NiRbO6I in P312, No. 149, at 1.5 GPa; DFT (LDA); calculated band gap Eg 1.2 eV
HfTi3N2 in P4mm, +2.25% uniaxial strain along [001], other dimensions held; vdW-DF3-opt2; calculated band gap Eg 0.0 eV
AlV2N in P6_3/mmc, No. 194, on the lattice of Ti2AlN; HSEsol; calculated band gap Eg 0.0 eV
Al4NiCoIr2 in P4/mmm, No. 123; hybrid DFT (HSE06); calculated band gap Eg 0.0 eV
CdGaCsCl6 in P312, No. 149; PBEsol+D3(BJ); calculated band gap Eg 3.6 eV
bismuth-IV, -1.5% biaxial strain in the (010) plane; DFT (LDA); calculated band gap Eg 0.0 eV [experiment: Bi (phase not stated): band gap = 0.8 eV (monolayer, planar honeycomb bonded to SiC(0001), topologically nontrivial gap)]
Nb2Au in I4/mcm; N12-SX; calculated band gap Eg 0.0 eV
ZrNi2Si2 in I4/mmm; r²SCAN+rVV10; calculated band gap Eg 0.0 eV
PbPt5P in P4/mmm, No. 123; r²SCAN+rVV10; calculated band gap Eg 0.0 eV
Pd2CaSiP in I4mm, No. 107; HSE03; calculated band gap Eg 0.0 eV
SrAuAs in P-6m2; DFT (LDA); calculated band gap Eg 0.0 eV
In5AuSc in P4/mmm, No. 123, -3% uniaxial strain along [001]; hybrid DFT (HSE06); calculated band gap Eg 0.0 eV